Computed values

wurtzite cadmium telluride [P6_3mc], Li_Cd; HSE06; (1-/0) charge transition level above the VBM: 0.07 eV; (1-/0) charge transition level below the CBM: 1.54 eV; vs expt.: CdTe (F-43m): defect level above the valence band 58 meV (for Li, acceptor, Cd site, photoluminescence)